Computed values

rhombohedral B₂NP in #160, biaxial ε_∥ = +3%, (0001) plane / GFN1-xTB (tight binding) (remark: without LO-TO splitting) / ω_max(Γ) 939 cm⁻¹